First-principles data

Formula & Space group & System & Functional & Remark & Result \\
\hline
NiCoB2 & P21/m & - & vdW-DF & - & density of electronic states g(E) within roughly 0.2 eV on either side of the Fermi level 0.497 states/eV per atom \\
NbWO$_5$ & I4mm, #107 & - & PBEsol & - & density of electronic states g(E) within roughly 0.2 eV on either side of the Fermi level 0.272 states/eV per atom \\
Li$_2$Ag$_3$ & I4/mmm, #139 & +2.4% biaxial strain in the (001) plane & PBE & doubtful: the k-mesh, or the interpolation on it, may be too coarse & density of electronic states g(E) within roughly 0.2 eV on either side of the Fermi level 0.283 states/eV per atom \\
HfRuN2 & P3m1 & on the lattice of HfNbN2 & RPBE & doubtful: the cells may differ in a second way, such as a distortion that only some of them made, so their differences needn't come from the stated change & density of electronic states g(E) within roughly 0.2 eV on either side of the Fermi level 0.226 states/eV per atom \\
LaRu$_3$Si$_2$ & P6/mmm, #191 & +3% uniaxial strain along [0001], other dimensions held & PBE & - & density of electronic states g(E) within roughly 0.2 eV on either side of the Fermi level 0.953 states/eV per atom; ΔE vs. the undeformed cell 11.94 meV atom⁻¹; stress along the uniaxial loading direction (positive for tension) 7.441 GPa \\
bct Sn & I4/mmm & started as I4/mmm & WC & - & density of electronic states g(E) within roughly 0.2 eV on either side of the Fermi level 0.549 states/eV per atom \\
TaCr$_3$VN$_5$ & Cm, #8 & +2.4% uniaxial strain along [010] & PBEsol & - & density of electronic states g(E) within roughly 0.2 eV on either side of the Fermi level 0.717 states/eV per atom; ΔE vs. the undeformed cell 8.478 meV atom⁻¹; stress along the uniaxial loading direction (positive for tension) 13.07 GPa \\
RuAs & Pnma & -2% uniaxial strain along [001] & LDA & - & density of electronic states g(E) within roughly 0.2 eV on either side of the Fermi level 0.856 states/eV per atom \\